Compound; Symmetry; Theory; 400–700 nm absorption cross section per volume of a sphere in water in the small-particle limit [μm²/μm³]; 700–1350 nm absorption cross section per volume of a sphere in water in the small-particle limit [μm²/μm³]
As2BaPd2; P4/nmm; r2SCAN; 29; 6.6
La3Mg3Pd2In; P-62m; r2SCAN; 21; 5.0
C3La3Mo; Cmcm; r2SCAN; 14; 5.4
MnPd2Ag; I4/mmm; r2SCAN; 13; 6.0
antifluorite diberyllium boride; -; r2SCAN; 13; 0.68
AlSc3Si2; Immm; r2SCAN; 15; 5.6
Ga3IrLa4; Pmm2; r2SCAN; 17; 5.6
Ga2NiSr; Cmcm; r2SCAN; 24; 6.3
Au6InY; C2/m; r2SCAN; 21; 3.1
Sc2Ru5GaSi2; P4/mbm; r2SCAN; 10; 7.2
LaP2Rh; R-3m; r2SCAN; 12; 3.8
InNi2Sr2; Immm; r2SCAN; 20; 6.2
B2MgRu; Pnma; r2SCAN; 16; 4.9
Ga2InSc6; Immm; r2SCAN; 22; 4.8
CNb4Ni2; Fd-3m; r2SCAN; 11; 4.0
LaMgRhGe2; I-4m2; r2SCAN; 17; 6.5
titanium nickel tin (TiNiSn); Pnma; r2SCAN; 13; 4.9
CaZn2Al6; P4/mmm; r2SCAN; 6.4; 2.2
Co3Zn5; Cmmm; r2SCAN; 16; 7.9
Ag8Cu2In; C2/m; r2SCAN; 32; 0.71
GeHfSe; P4/nmm; r2SCAN; 11; 6.7
ScRuRhGa; F-43m; r2SCAN; 14; 7.4
Sr2CuAl; R3m; r2SCAN+rVV10; 58; 7.1
MgMoRh6; P4/mmm; r2SCAN; 6.8; 2.2